DFT results

Calculations on Ti5FeRh4 (space group P4/mmm) with r2SCAN yield a wavelength (dip in reflectance) of 510 nm and a reflectance (dip in reflectance) of 45 %.

With r2SCAN, we obtain for rhombohedral Sc4MgIr2Ga (space group R-3m, No. 166) a wavelength (dip in reflectance) of 530 nm and a reflectance (dip in reflectance) of 36 %.

Calculations on orthorhombic Ba2AlSi (space group Amm2, No. 38) with r2SCAN yield a wavelength (dip in reflectance) of 610 nm and a reflectance (dip in reflectance) of 38 %.

With r2SCAN, we obtain for orthorhombic Sc5Pd6In (space group Immm, No. 71) a wavelength (dip in reflectance) of 410 nm and a reflectance (dip in reflectance) of 27 %.